When gamma-calcium orthogermanate (start: r²SCAN) is calculated with G0W0@r2SCAN, the minimum over k of E_c(k) − E_v(k) in r2SCAN-based G0W0 is 6.64 eV and the offset of the smallest direct gap above the band gap in G0W0 starting from r2SCAN is 0.15 eV.

When clinoenstatite (magnesium metasilicate) [P2_1/c, #14] (start: r²SCAN) is calculated with G0W0@r2SCAN, the minimum over k of E_c(k) − E_v(k) in r2SCAN-based G0W0 is 8.43 eV and the offset of the smallest direct gap above the band gap in G0W0 starting from r2SCAN is 0.00 eV. Experiment gives MgSiO3 (enstatite, Pbca) a band gap of 8.8 eV (300 K, normal-incidence specular reflectance).